GaAlNBi [Pmm2]; r²SCAN; length of lattice vector a: 3.221 Å; unit cell dimension b: 4.003 Å; lattice constant c: 6.063 Å; crystallographic density Dx: 6.790 g/cc; nearest-neighbor distance averaged over all atoms: 2.162 Å
HfNiGe2 [Pmc21], +1.5% biaxial strain in the (001) plane; GGA-PBE; length of lattice vector a: 3.175 Å; unit cell dimension b: 6.841 Å; lattice constant c: 6.190 Å; crystallographic density Dx: 9.447 g/cc; nearest-neighbor distance averaged over all atoms: 2.509 Å; min. Ni–1NN distance: 2.407 Å
LiCu₃O₂ [No. 166], under 2.5 GPa; GGA-PBEsol; length of lattice vector a: 5.882 Å; lattice constant c: 7.289 Å; crystallographic density Dx: 5.236 g/cc; nearest-neighbor distance averaged over all atoms: 1.800 Å; mean Li-site bond distance (CN = 2): 1.784 Å
ordered SnS₁.₂₅Se₀.₇₅ [No. 156], (0001) biaxial strain, ε = +1%; PBE+D3(BJ); length of lattice vector a: 3.763 Å; lattice constant c: 23.39 Å; crystallographic density Dx: 5.047 g/cc; nearest-neighbor distance averaged over all atoms: 2.641 Å; min. Se–1NN distance: 2.700 Å; longest center-to-vertex distance in the Se coordination polyhedron: 2.708 Å
Rb5Fe2NiO6 [I-42d]; PBE+U; length of lattice vector a: 8.723 Å; lattice constant c: 15.02 Å
HfTiO4 [P4/nbm]; r²SCAN; length of lattice vector a: 5.045 Å; lattice constant c: 4.866 Å; crystallographic density Dx: 7.785 g/cc; nearest-neighbor distance averaged over all atoms: 1.920 Å [expt.: HfTiO4 (Pbcn): density 7.21 g/cm³]
Bi₂Sb₂SeS₃Te₂, freestanding sheet; GGA-PBEsol; length of lattice vector a: 8.147 Å; unit cell dimension b: 14.10 Å; nearest-neighbor distance averaged over all atoms: 2.771 Å; distance between the outermost atomic planes: 7.328 Å
MnSiSb2 [P3m1], +1.5% biaxial strain in the (0001) plane; DFT-LDA; length of lattice vector a: 4.011 Å; lattice constant c: 7.414 Å; crystallographic density Dx: 5.250 g/cc; nearest-neighbor distance averaged over all atoms: 2.562 Å; min. Mn–1NN distance: 2.549 Å; longest center-to-vertex distance in the Mn coordination polyhedron: 2.560 Å
Al₂SnO₅ [No. 63]; GGA-PBEsol; length of lattice vector a: 3.653 Å; unit cell dimension b: 9.623 Å; lattice constant c: 10.06 Å; crystallographic density Dx: 4.745 g/cc; nearest-neighbor distance averaged over all atoms: 1.887 Å; min. Sn–1NN distance: 1.974 Å
NbReS4 [P-6m2], at 0.5 GPa; rev-vdW-DF2; length of lattice vector a: 3.273 Å; lattice constant c: 11.73 Å; crystallographic density Dx: 6.218 g/cc; nearest-neighbor distance averaged over all atoms: 2.434 Å; min. S–1NN distance: 2.404 Å; longest center-to-vertex distance in the S coordination polyhedron: 2.464 Å
ordered W₀.₅Mo₀.₅Si₂ [No. 12], +1.5% uniaxial strain parallel to [001]; GGA-PBEsol; length of lattice vector a: 8.454 Å; unit cell dimension b: 3.186 Å; lattice constant c: 6.492 Å; crystallographic density Dx: 8.066 g/cc; nearest-neighbor distance averaged over all atoms: 2.590 Å; min. Mo–1NN distance: 2.612 Å
ScBa₂NbO₆ [No. 123]; r²SCAN; length of lattice vector a: 4.116 Å; lattice constant c: 8.305 Å; crystallographic density Dx: 6.001 g/cc; nearest-neighbor distance averaged over all atoms: 2.173 Å; min. Sc–1NN distance: 2.058 Å; longest center-to-vertex distance in the Sc coordination polyhedron: 2.214 Å